Calculated properties

Calculations on ZrNiIr2 (space group #123) with r2SCAN meta-GGA yield a unscreened plasma energy of free electrons of 5.35 eV, a least unscreened plasma energy over polarisations of 4.64 eV, a lowest plasmon of 14.03 eV, a sunlight absorbed by an opaque piece of 40 %, a daylight through a 10 nm film of 15 % and a width of hyperbolic range of 0.00 eV. With r2SCAN meta-GGA, we obtain for Sc3P2Se (space group #164) a unscreened plasma energy of free electrons of 3.68 eV, a least unscreened plasma energy over polarisations of 2.43 eV, a lowest plasmon of 1.25 eV, an interband onset of 0.42 eV, a width of clear window above plasmon of 0.00 eV and a sunlight absorbed by an opaque piece of 61 %.